Calculated properties

harmonic transition-state theory on rev-vdW-DF2 predicts that the reaction CCHCH(C)O* → CCHCHO* + C* on Ru(0001) (remark: this method missed its lab check on barriers) has a log10 of the forward rate constant in s⁻¹ (200 °C) of 6.6, a log10 of the forward rate constant in s⁻¹ (300 °C) of 7.8, a log10 of the forward rate constant in s⁻¹ (400 °C) of 8.6 and a log10 of the backward rate constant in s⁻¹ (300 °C, per site at unit coverages) of 0.4.
harmonic transition-state theory on optB88-vdW//rev-vdW-DF2 predicts that the elementary step CHC(O)O* + * → CC(O)O* + H* on Mo(110) (remark: the same calculation in rev-vdW-DF2 missed its lab check on barriers) has a log10 of the forward rate constant in s⁻¹ (200 °C) of 4.7, a log10 of the forward rate constant in s⁻¹ (300 °C) of 6.1, a log10 of the forward rate constant in s⁻¹ (400 °C) of 7.0 and a log10 of the backward rate constant in s⁻¹ (300 °C, per site at unit coverages) of 4.2.
harmonic transition-state theory on r2SCAN+rVV10//rev-vdW-DF2 gives the NH$_2$(a) + O(a) → NH(a) + OH(a) reaction on the Si-terminated (10$\bar{1}$1) slab of hexagonal MoSi$_2$ (remark: the same calculation in rev-vdW-DF2 missed its lab check on barriers) a log10 of the forward rate constant in s⁻¹ (200 °C, per site at unit coverages) of 1.1, a log10 of the forward rate constant in s⁻¹ (300 °C, per site at unit coverages) of 3.3, a log10 of the forward rate constant in s⁻¹ (400 °C, per site at unit coverages) of 4.9 and a log10 of the backward rate constant in s⁻¹ (300 °C, per site at unit coverages) of 7.4.
harmonic transition-state theory on rev-vdW-DF2 predicts that the reaction Al(CH3CH(CH2)CH3)* + H* → Al* + CH3CH(CH3)CH3* on Al-terminated γ-TiAl(110) (remark: this method missed its lab check on barriers) has a log10 of the forward rate constant in s⁻¹ (200 °C, per site at unit coverages) of -10.0, a log10 of the forward rate constant in s⁻¹ (300 °C, per site at unit coverages) of -6.0, a log10 of the forward rate constant in s⁻¹ (400 °C, per site at unit coverages) of -3.1 and a log10 of the backward rate constant in s⁻¹ (300 °C, per site at unit coverages) of 1.0.
harmonic transition-state theory on r2SCAN+rVV10//rev-vdW-DF2 predicts that the elementary step BHOC(CH$_3$)(CHC(CH$_3$)(O))* → BOC(CH$_3$)(CHC(CH$_3$)(O))* + H* over the Co(0001) slab (remark: the same calculation in rev-vdW-DF2 missed its lab check on barriers) has a log10 of the forward rate constant in s⁻¹ (200 °C) of 8.2, a log10 of the forward rate constant in s⁻¹ (300 °C) of 9.2, a log10 of the forward rate constant in s⁻¹ (400 °C) of 9.9 and a log10 of the backward rate constant in s⁻¹ (300 °C, per site at unit coverages) of 8.8.
harmonic transition-state theory on RPBE//rev-vdW-DF2 predicts that the reaction Sc(Me-amd)Cp2* → ScCp2* + Me-amd* on Al/Sc-terminated Al3Sc(111) (Me-amd: N,N'-dimethylacetamidinate) (remark: only an estimate, as no saddle converged; the reactant is unbound in this method, so this means little) has a log10 of the forward rate constant in s⁻¹ (200 °C) of 0.7, a log10 of the forward rate constant in s⁻¹ (300 °C) of 2.7 and a log10 of the forward rate constant in s⁻¹ (400 °C) of 4.1.
harmonic transition-state theory on rev-vdW-DF2 predicts that the reaction BH2Cl* → BH2* + Cl* on Rh(111) (remark: this method missed its lab check on barriers) has a log10 of the forward rate constant in s⁻¹ (200 °C) of 8.1, a log10 of the forward rate constant in s⁻¹ (300 °C) of 8.9, a log10 of the forward rate constant in s⁻¹ (400 °C) of 9.4, a log10 of the backward rate constant in s⁻¹ (300 °C, per site at unit coverages) of 5.6 and a log10 of the reaction probability per collision from the gas (300 °C) of 0.0.
harmonic transition-state theory on optB88-vdW//rev-vdW-DF2 predicts that the loss of one H atom from adsorbed Ti(NH)I$_2$ to the N/Ti-terminated TiN(100) surface, leaving TiNI$_2$* and H* (remark: the same calculation in rev-vdW-DF2 missed its lab check on barriers) has a log10 of the forward rate constant in s⁻¹ (200 °C) of -0.2, a log10 of the forward rate constant in s⁻¹ (300 °C) of 2.0, a log10 of the forward rate constant in s⁻¹ (400 °C) of 3.5 and a log10 of the backward rate constant in s⁻¹ (300 °C, per site at unit coverages) of 7.2.